Calculated properties

We ran rev-vdW-DF2 on C2H7N3O2 (P-1) (external pressure of 4 GPa) and found that its hole eff. mass (directional harmonic avg.) is 2.743 m0.
When Br6Cs2KY (Fm-3m) (+3.6% (001) biaxial strain, out-of-plane dimension fixed) is calculated with DFT-PBEsol (remark: doubtful), the hole eff. mass (directional harmonic avg.) is 1.889 m0.
When Cl4Li2Mg (Cmmm) is calculated with PBEsol+D3(BJ) (remark: doubtful), the hole eff. mass (directional harmonic avg.) is 1.632 m0.
We ran DFT-PBEsol on Ba2O9SrTi3 (Amm2) (remark: doubtful) and found that its hole eff. mass (directional harmonic avg.) is 1.179 m0.
We ran DFT (LDA) on MoSe4Te2W2 (P3m1) (+0.75% (0001) biaxial strain) (remark: doubtful) and found that its hole eff. mass (directional harmonic avg.) is 1.025 m0.
We ran DFT-PBEsol on Ti2SiGeO8 (I-4m2) and found that its hole eff. mass (directional harmonic avg.) is 2.000 m0, its polycrystalline shear modulus in the Voigt-Reuss-Hill approximation is 91.27 GPa, its Hill Young's modulus EH is 241.5 GPa, its second-order elastic constant C11 is 365.3 GPa and its second-order elastic constant C12 is 119.7 GPa.
We ran DFT (LDA) on ZrGeO4 (I41/amd) and found that its hole eff. mass (directional harmonic avg.) is 2.301 m0.
When HgInLaS3 (Cmcm) (+1% [100] uniaxial strain) is calculated with DFT-r2SCAN, the hole eff. mass (directional harmonic avg.) is 0.495 m0, the energy difference ΔE with respect to the unstrained lattice is 0.240 meV atom⁻¹ and the σ (uniaxial, tension positive) is 0.301 GPa.
We ran DFT-HSE06 on alpha-nickel molybdate (C2/m) (+2.4% (100) biaxial strain, out-of-plane dimension fixed) (remark: doubtful) and found that its hole eff. mass (directional harmonic avg.) is 1.830 m0.
When tin disulfide (R-3m) (+1.5% (10-10) biaxial strain, out-of-plane dimension fixed) is calculated with vdW-DF (remark: doubtful), the hole eff. mass (directional harmonic avg.) is 1.232 m0.
When C22H12Se4 (P-1) (lattice fixed to that of C22H12S4) is calculated with PBEsol+D3(BJ), the hole eff. mass (directional harmonic avg.) is 1.850 m0.
We ran optB86b-vdW on C18H8N4O2 (C2/m) (external pressure of 1 GPa) and found that its hole eff. mass (directional harmonic avg.) is 1.831 m0.
We ran rev-vdW-DF2 on C2HgN2 (I-42d) (shear strain of +1.5% between the [110] and [001] directions) (remark: doubtful: it relaxed to a cell whose proportions differ from the given one's by over 8%) and found that its hole eff. mass (directional harmonic avg.) is 2.074 m0, its energy difference ΔE with respect to the unstrained lattice is 0.016 meV atom⁻¹ and its stress in shear is 0.057 GPa.
When CsI3K2 (P-3m1) is calculated with DFT-PBEsol, the hole eff. mass (directional harmonic avg.) is 1.149 m0, the polycrystalline shear modulus in the Voigt-Reuss-Hill approximation is 5.47 GPa, the Hill Young's modulus EH is 14.14 GPa, the second-order elastic constant C11 is 17.96 GPa and the second-order elastic constant C12 is 6.27 GPa.
We ran optB86b-vdW on C7H10NO5P (P-1) (external pressure of 2 GPa) and found that its hole eff. mass (directional harmonic avg.) is 1.996 m0.
We ran DFT-PBEsol on Ba2LaTaO6 (C2/m) (remark: doubtful) and found that its hole eff. mass (directional harmonic avg.) is 1.431 m0.
When C3H6MoN2O6 (P21/m) is calculated with DFT (LDA) (remark: doubtful), the hole eff. mass (directional harmonic avg.) is 6.807 m0.
When N4S3SeSr10 (P1) (-2% (010) biaxial strain) is calculated with r2SCAN+D3(BJ), the hole eff. mass (directional harmonic avg.) is 1.751 m0, the energy difference ΔE with respect to the unstrained lattice is 6.950 meV atom⁻¹ and the average in-plane stress (tensile positive) is -2.270 GPa.
We ran DFT-r2SCAN on strontium hexafluorozirconate (R-3) (remark: doubtful) and found that its hole eff. mass (directional harmonic avg.) is 6.323 m0.
We ran DFT (LDA) on ClF6Na (R-3) and found that its hole eff. mass (directional harmonic avg.) is 1.759 m0.
When BeHgMgS3 (P3m1) is calculated with DFT-PBEsol, the hole eff. mass (directional harmonic avg.) is 0.440 m0, the polycrystalline shear modulus in the Voigt-Reuss-Hill approximation is 17.60 GPa, the Hill Young's modulus EH is 48.42 GPa, the second-order elastic constant C11 is 83.43 GPa and the second-order elastic constant C12 is 46.81 GPa.
When CsAgCdSe2 (I-4m2) is calculated with WC, the hole eff. mass (directional harmonic avg.) is 0.440 m0 and the median energy of optical excitations is 4.545 eV.
We ran rev-vdW-DF2 on PdPtS6Sn2 (Cm) and found that its hole eff. mass (directional harmonic avg.) is 1.243 m0.
We ran PBEsol+D3(BJ) on C10H12N2 (P21/c) (external pressure of 0.5 GPa) and found that its hole eff. mass (directional harmonic avg.) is 1.911 m0.
When HfSSe5Sn2 (P3m1) (+0.75% [1-100] uniaxial strain) is calculated with vdW-DF, the hole eff. mass (directional harmonic avg.) is 0.587 m0.
We ran vdW-DF2 on N2NbTa (Imm2) (-2% (001) biaxial strain) (remark: doubtful) and found that its hole eff. mass (directional harmonic avg.) is 0.174 m0.
When BaSr3Ti4O12 (Amm2) is calculated with optB86b-vdW (remark: doubtful), the hole eff. mass (directional harmonic avg.) is 1.191 m0.
We ran rVV10 on C6H6BIO2 (P-1) (external pressure of 0.5 GPa) (remark: doubtful) and found that its hole eff. mass (directional harmonic avg.) is 3.033 m0.
We ran mBJ on MgInGaSiO6 (R3) and found that its hole eff. mass (directional harmonic avg.) is 2.173 m0.
When AuH6LiRb2 (I4/mmm) is calculated with DFT (LDA), the hole eff. mass (directional harmonic avg.) is 0.733 m0.
We ran DFT-PBEsol on AgAlSc4Se8 (P-42m) and found that its hole eff. mass (directional harmonic avg.) is 0.981 m0.
When hexagonal lithium peroxide (P63/mmc) is calculated with GLLB-SC (remark: doubtful), the hole eff. mass (directional harmonic avg.) is 3.446 m0.